Computed values

Zr4S5Se3, sheet, +3.2% biaxial strain in its plane | DFT-PBEsol (remark: doubtful) | effective mass of electrons 0.53 m₀